DFT results

- h-BN, Si_B–V_N complex, at the measured lattice, charge -2, atom: B with 2 N at 1.43 to 1.48 Å and 1 Si at 1.94 Å, 1.9 Å from the defect: r2SCAN ΔSCF (remark: such values missed their lab check, which had only other elements) B 1s binding energy shift with respect to the pristine bulk -4.14 eV, B 1s initial-state CLS vs. defect-free bulk -3.27 eV, final-state contribution to the B 1s core-level shift relative to the perfect crystal -0.87 eV
- Al1 N1, B_Al–Li_Al complex, charge -2, atom: B with 4 N at 1.54 to 1.74 Å, part of the defect: r2SCAN ΔSCF (remark: such values missed their lab check, which had only other elements) B 1s core-level shift with respect to B_Al in the 0 charge state -1.22 eV, initial-state component of the B 1s XPS chemical shift, referenced to boron substituting for aluminum in the 0 charge state -1.25 eV, final-state component of the B 1s CLS (vs. B_Al with q = 0) 0.03 eV